At the TASK level, the gold copper gallium oxide AuCuGa2O4 in P-6m2 shows a computed min. direct gap of 2.172 eV.
According to rev-vdW-DF2, the Ti-Mo-Cu compound Ti3MoCu2 in P-3m1 (remark: doubtful: it includes the strain energy of another functional's geometry) has a formation energy per atom of -0.12 eV per atom.
According to rev-vdW-DF2, the lutetium indium bismuth oxide Lu2InBiO6 in R3 (remark: doubtful: it includes the strain energy of another functional's geometry) has a formation energy per atom of -2.60 eV per atom.
According to AM05, In3BN3P in P3m1 (-1% isotropic strain within the (11-20) plane) has a mean atomic volume of 14.5 Å^3/atom.
At the GAM level, SiAs (silicon monoarsenide) in I4mm (remark: without LO-TO splitting) shows a maximum zone-center phonon frequency (no LO-TO splitting) of 358 cm⁻¹.
At the DFT (PBEsol) level, SnCaAgNaS4 in I-4 shows a formation energy per atom of -0.89 eV per atom.
According to PET-MAD-S 1.6 (machine-learned potential), FeSi (iron monosilicide) in Pm-3m (-2% isotropic strain within the (111) plane) has a mean atomic volume of 9.8 Å^3/atom.
At the DFT (PBEsol) level, Hf2Ta2Al3 in P6/mmm (remark: without LO-TO splitting) shows a maximum zone-center phonon frequency (no LO-TO splitting) of 482 cm⁻¹.
At the HISS level, FeCoNi2 in P4/mmm (+2% biaxial strain in the (001) plane, other dimensions held) (remark: doubtful: it relaxed to a cell whose proportions differ from the given one's by over 8%) shows a density of electronic states g(E) within roughly 0.2 eV on either side of the Fermi level of 0.387 states/eV per atom, a near-E_F spin polarization of -53.53 %, a maximum local spin moment of 3.460 μB, a strain energy of 8.520 meV atom⁻¹ and a mean biaxial stress (tension positive) of 5.278 GPa.
At the DFT (PBEsol) level, the Ba-Ag-Sn compound BaAgSn in P-6m2 (remark: doubtful) shows a density of electronic states g(E) within roughly 0.2 eV on either side of the Fermi level of 0.395 states/eV per atom.
At the DFT (PBEsol) level, the titanium vanadium silicide TiVSi2 in Pmn21 shows a Debye temperature derived from elastic moduli of 655.0 K.
According to r2SCAN meta-GGA, the aluminum gallium selenide AlGaSe5 in I-4 has a density of 4.612 g/cc, an average distance from each atom to its closest neighbor of 2.458 angstrom, a unit-cell parameter a of 7.423 angstrom, a lattice constant c of 6.425 angstrom, an avg. distance from Ga to its 4 NNs of 2.430 angstrom and an avg. distance from Al to its 4 NNs of 2.420 angstrom.
At the DFT (PBEsol) level, PtSiP2 in P-4m2 (with the lattice vectors of NiSiP2) shows a (ρλ)_ab of 16.42 10⁻¹⁶ Ω m² and a bulk resistivity × MFP, c direction of 23.55 10⁻¹⁶ Ω m².
At the DFT (PBEsol) level, the Mg-Sc-Ni compound MgSc2Ni in P4/mmm shows a Debye temperature derived from elastic moduli of 354.7 K.
At the r2SCAN+SOC level, the Ti-Mo compound TiMo2 in Cmmm shows a mean atomic volume of 15.6 Å^3/atom.
At the rVV10 level, Be3Mg2S2Se3 in R3m (remark: doubtful: it includes the strain energy of another functional's geometry) shows a formation energy per atom of -1.02 eV per atom.